First-principles data

Q: What does r2SCAN+rVV10 give for the C<sub>2</sub>H<sub>10</sub>Ga<sub>2</sub>Ge<sub>4</sub>N<sub>2</sub>O<sub>12</sub> (-111) surface [P-1] (Ga termination above O)?
A: The γ<sub>surf</sub> is 0.8 J/m2.

Task: estimate the r2SCAN with HSE06 band edges result for the point defect N<sub>S</sub> in CaZnOS [P6<sub>3</sub>mc] (growth conditions most conducive to defect formation).
Answer: formation energy in the 0 charge state with the Fermi level at the valence band maximum 2.61 eV and formation energy in the -1 charge state with the Fermi level at the valence band maximum 3.75 eV

Q: What does r2SCAN give for the Y<sub>4</sub>Zr<sub>3</sub>O<sub>12</sub> (01-1) surface [P-1] (O termination above O, O, O and O)?
A: The γ<sub>surf</sub> is 1.1 J/m2.

Task: estimate the HSE06 result for the F<sub>O</sub>–v<sub>Zr</sub> center in m-ZrO<sub>2</sub> (remark: the host may rearrange around F_O–v_Zr(+1); F_O–v_Zr can rearrange into a lower defect).
Answer: total magnetic moment in charge state +1 0 Bohr magnetons

Task: estimate the r2SCAN+rVV10 result for the Ba<sub>7</sub>Al<sub>4</sub>Sb<sub>9</sub> (001) surface [Pmmn] (Sb termination above Ba, Ba<sub>2</sub>Sb<sub>4</sub>, 2 Al and 2 Al).
Answer: outward relaxation of surface Sb atoms relative to the slab center -0.51 angstrom

Task: estimate the r2SCAN result for a dilute Fe impurity in NiCu<sub>7</sub> [Fm-3m] (remark: it replaces Cu; with a chemical potential of 0.0 eV for the replaced atom).
Answer: enthalpy of dissolution of the solute from its elemental form 0.45 eV

Q: What does HSE06 give for the point defect Al<sub>Zn</sub> in ordered Cd<sub>0.5</sub>Zn<sub>0.5</sub>Se [R3m]?
A: The (+/0) level relative to the valence band maximum is 1.71 eV and the (+/0) level's depth below the conduction band minimum is 0.02 eV.

Task: estimate the r2SCAN result for a dilute Al impurity in CaPdIn [Pnma] (remark: it replaces In; with a chemical potential of -0.78 eV for the replaced atom).
Answer: enthalpy of dissolution of the solute from its elemental form -0.69 eV

Task: estimate the r2SCAN result for the (130) surface of Ca2BiO2(AsO4) [Cmc21] (ending in CaO over O).
Answer: occupied surface-state energy relative to the VBM 0.36 eV, depth of empty surface states below the conduction band minimum 0.12 eV and isotropic part of the surface stress tensor (positive for tension) -0.2 N/m

Q: What does HSE06 give for F on O's site next to N on O's site in rutile GeO2 [P42/mnm] (remark: F_O–N_O(+4) may not be converged)?
A: The binding energy (F<sub>O</sub><sup>+</sup> + N<sub>O</sub><sup>3+</sup> -> (F<sub>O</sub>-N<sub>O</sub>)<sup>4+</sup>, positive = bound) is -0.48 eV.

Q: What does HSE06 give for Li on Zn's site next to N on O's site in wurtzite ZnO [P63mc] (remark: the host may rearrange around Li_Zn–N_O(+4); shallow levels aren't counted)?
A: The maximum stable charge is 4 e.

Task: estimate the HSE06 result for the AgGaGeSe<sub>4</sub> (001) surface [I-4] (Ge termination above 2 Se, from the bulk band edges).
Answer: ionisation energy 6.0 eV